Calculations on O adsorbed on clean Cu(100), coverage 7.9 nm⁻² (1.01 nm² slab cell) with r2SCAN+rVV10 (remark: from a provisional projection) yield a mean O-Cu ICOHP for added O bonded to 4 Cu of -2.16 eV and a mean ICOBI per O–Cu bond, added O with 4 Cu neighbors of 0.27.